First-principles data

tetragonal Si$_{2}$N (space group P4$_{2}$/mnm) by DFT-r2SCAN -> atomic volume 22.2 Å3/atom
tetragonal RuRhAl$_{2}$ (space group P4/mmm), 1 + 1 superlattice by DFT-PBEsol -> atomic volume 13.1 Å3/atom